DFT-HSE06 predicts that Pt on Si's site in β-Si3N4 (P63/m) has a shortest Pt–N bond length, q = -2 of 1.98 Å, an off-center distance of the Pt dopant, charge state -2 of 0.39 Å, a shortest Pt–N bond length, q = -3 of 2.00 Å, an off-center distance of the Pt dopant, charge state -3 of 0.53 Å, a shortest Pt–N bond length, q = -4 of 2.03 Å and an off-center distance of the Pt dopant, charge state -4 of 0.78 Å. DFT-HSE06 predicts that platinum in an interstitial position (Pt_i) in wurtzite GaN has a shortest Pt–N bond length, q = +4 of 2.06 Å, a shortest Pt–N bond length, q = +2 of 1.79 Å, a shortest Pt–N bond length, q = +1 of 1.88 Å and a shortest Pt–N bond length, q = 0 of 1.97 Å. DD-RSH-CAM gives a platinum substitutional on boron (PtB) in h-BN (No. 194) a shortest Pt–N bond length, q = -2 of 2.10 Å, an off-center distance of the Pt dopant, charge state -2 of 1.35 Å, a shortest Pt–N bond length, q = -3 of 2.02 Å and an off-center distance of the Pt dopant, charge state -3 of 1.07 Å.